Computed values

the gas-phase reaction Mo(EtCp)(CO)2(NO) → Mo(EtCp)(CO)(NO) + CO
functional: a collision-limit estimate on ωB97M-V//PBE0-D3(BJ)
remark: not checked against measurements
log₁₀ of the upper-bound high-pressure-limit rate coefficient in s⁻¹ at 200 °C: -3.9
log₁₀ of the upper-bound high-pressure-limit rate coefficient in s⁻¹ at 300 °C: -0.1
log₁₀ of the upper-bound high-pressure-limit rate coefficient in s⁻¹ at 400 °C: 2.6

the gas-phase reaction SnH2I2 → SnH2I + I
functional: a collision-limit estimate on r2SCAN-D4//PBE0-D3(BJ)
remark: not checked against measurements
log₁₀ of the upper-bound high-pressure-limit rate coefficient in s⁻¹ at 200 °C: -10.6
log₁₀ of the upper-bound high-pressure-limit rate coefficient in s⁻¹ at 300 °C: -5.8
log₁₀ of the upper-bound high-pressure-limit rate coefficient in s⁻¹ at 400 °C: -2.5